Calculated properties

InGaZnO₄ (amorphous, low density, 4.75 g/cm³), In atom (neighbours O at 2.15, 2.17, 2.20, 2.21, 2.35 and 2.55 Å; H at 2.33 Å; nearest metal Ga at 3.07 Å; 2.15 Å from the defect) at an O vacancy holding one H (charge 0; as H on metal; the missing O was bonded to 1 In and 3 Zn; nearest metals Zn at 1.8 Å, Zn at 1.9 Å, In at 2.1 Å, Zn at 2.3 Å and Zn at 3.4 Å)
functional: r²SCAN
remark: a learned potential made the glass; this form is never the stable one in HSE06
integrated s spin density within the atom's PAW sphere: 0.003 electrons
α minus β p-electron population in the atom's PAW sphere: 0.001 electrons
d spin density integrated over the atom's PAW sphere: 0.001 electrons